Calculated properties

[HSE06] CdMgTe2 in C2/m: density of states N(E) averaged over approximately EF ± 0.4 eV = 0.193 states/eV per atom